Within HSE06, In₃Ga₂Al₂P₇ (I4̄m2, no. 119) is found to have a calculated direct gap E_g,dir of 2.108 eV.
Li₃SbSe₄ (P4̄3m, no. 215) was studied in r2SCAN, where its calculated direct gap E_g,dir equals 2.215 eV.
In₂Al₂NP₃ (Pmm2, no. 25) ([010] axis strained uniaxially by +3%) was studied in HSE06, where its calculated direct gap E_g,dir equals 0.871 eV, its E_strained − E_unstrained equals 7.283 meV atom⁻¹ and its uniaxial stress σ (positive in tension) equals 3.857 GPa.
Within HSE06, zinc blende cadmium selenide (F4̄3m, no. 216) is found to have a calculated direct gap E_g,dir of 1.580 eV. In experiments on it, the band gap is 1.7 eV (sphalerite, 300 K, direct).
AgCdIrH₆ (F4̄3m, no. 216) (fixed NaCdIrH₆ cell) was studied in BLYP+D3(BJ)+SOC, where its calculated direct gap E_g,dir equals 2.983 eV.
Within evGW0@r2SCAN, NaPt₂S₃ (R3̄m, no. 166) (fixed NaPt₂Se₃ cell) is found to have a calculated direct gap E_g,dir of 2.079 eV.
Within HSE06, rhombohedral BiFeO3 (R3c) (-1% biaxial strain in the (0001) plane) is found to have a calculated direct gap E_g,dir of 3.606 eV, a largest atomic spin magnetic moment of 4.057 μB, an E_strained − E_unstrained of 2.542 meV atom⁻¹ and an average in-plane stress (tensile positive) of -3.273 GPa. Experimentally, unstrained BiFeO3 (R3c) has an ordered moment of 3.8 μB (for Fe, approximate).
MgPbSe₂ (P3̄m1, no. 164) was studied in PBEsol, where its calculated direct gap E_g,dir equals 0.724 eV.
Within HSE06+D3(BJ), Tl2Ga2Se3Te (R3m) (+2.4% biaxial strain in the (0001) plane, other dimensions held) is found to have a calculated direct gap E_g,dir of 0.358 eV, an E_strained − E_unstrained of 9.393 meV atom⁻¹ and an average in-plane stress (tensile positive) of 2.140 GPa.
Within PBEsol+D3(BJ), AgHg₂BSe₂S₂ (Pmn2₁, no. 31) is found to have a calculated direct gap E_g,dir of 0.308 eV.
bismuth selenide (Bi₂Se₃) (P2₁/m, no. 11) (-1.5% isotropic strain within the (100) plane) was studied in HSE06, where its calculated direct gap E_g,dir equals 1.585 eV, its E_strained − E_unstrained equals 2.600 meV atom⁻¹ and its average in-plane stress (tensile positive) equals -0.859 GPa. Measurements on unstrained Bi2Se3 (tetradymite type, R-3m) find a band gap of 0.28 eV.
Mg₃ZnGe₂O₈ (P3̄m1, no. 164) was studied in SCAN+rVV10, where its calculated direct gap E_g,dir equals 3.669 eV.
Within HSE06, SrCa₂P₂ (P3̄m1, no. 164) is found to have a calculated direct gap E_g,dir of 2.756 eV.
GaBrI₂ (P1̄, no. 2) (pressure: 4 GPa) was studied in LDA, where its calculated direct gap E_g,dir equals 1.240 eV.
Within DD-RSH-CAM, HgAlTeI (P3m1, no. 156) is found to have a calculated direct gap E_g,dir of 3.291 eV.
Within optPBE-vdW, TeSe2 (R-3m) (+0.5% uniaxial strain along [1-100]) (remark: doubtful: the gap is so narrow that the bands may be crossed or inverted) is found to have a calculated direct gap E_g,dir of 0.095 eV.
Within HSE12, monoclinic gallium(III) sulfide (Cc, no. 9) is found to have a calculated direct gap E_g,dir of 3.345 eV. Experimentally, it has a band gap of 3.2 eV.
Within HISS, ordered CdS₀.₂₅Se₀.₇₅ (R3m, no. 160) (+1% isotropic strain within the (0001) plane) is found to have a calculated direct gap E_g,dir of 1.956 eV, an E_strained − E_unstrained of 1.665 meV atom⁻¹ and an average in-plane stress (tensile positive) of 0.960 GPa.
Cs₂NaLiZn₂O₄ (Cm, no. 8) was studied in PBE0-1/3+SOC, where its calculated direct gap E_g,dir equals 4.996 eV.
Within HSE06, Pb₄SnSTe₄ (R3̄m, no. 166) (-1% isotropic strain within the (101̄0) plane) is found to have a calculated direct gap E_g,dir of 0.750 eV, an E_strained − E_unstrained of 1.595 meV atom⁻¹ and an average in-plane stress (tensile positive) of -0.787 GPa.
Within HSE06, YSc₂In₂N₅ (Imm2, no. 44) is found to have a calculated direct gap E_g,dir of 2.387 eV.
Within TASK, InAl₂P₃ (Imm2, no. 44) (-1.2% isotropic strain within the (001) plane) is found to have a calculated direct gap E_g,dir of 2.539 eV.
Within PBEsol, ScAl₄Sb₅ (I4̄, no. 82) is found to have a calculated direct gap E_g,dir of 1.319 eV.
MgCd2S3 (I-4m2) (+1.5% uniaxial strain along [001], other dimensions held) was studied in TASK, where its calculated direct gap E_g,dir equals 3.256 eV.
HfTiSnS6 (R3) was studied in vdW-DF3-opt1, where its calculated direct gap E_g,dir equals 0.598 eV.
Within evGW@r2SCAN, Sc₂GaAlN₄ (P2/m, no. 10) is found to have a calculated direct gap E_g,dir of 2.717 eV.
B₃P₂Sb (Imm2, no. 44) was studied in HSE03, where its calculated direct gap E_g,dir equals 1.258 eV.
Within WC, LiClF2 (P63/mmc) is found to have a calculated direct gap E_g,dir of 1.724 eV.
Within TASK, Sn₃S₂Se₄ (Cm, no. 8) (under biaxial strain of +1.5% in the (001) plane, other dimensions fixed) is found to have a calculated direct gap E_g,dir of 1.545 eV.
magnesium oxide (MgO) (P6₃/m, no. 176) was studied in HSE06, where its calculated direct gap E_g,dir equals 4.958 eV. As measured, MgO (Fm-3m) has a band gap of 7.77 eV.
Within TM, rhombohedral potassium niobate (R3m, no. 160) ([11̄00] axis strained uniaxially by -0.75%) is found to have a calculated direct gap E_g,dir of 3.146 eV.
Within SCAN+rVV10, magnesium metasilicate post-perovskite (Cmcm, no. 63) (+2% axial strain along [010] at fixed cross-section) is found to have a calculated direct gap E_g,dir of 5.775 eV. When unstrained MgSiO3 (enstatite, Pbca) is measured, the band gap is 8.8 eV (300 K, normal-incidence specular reflectance).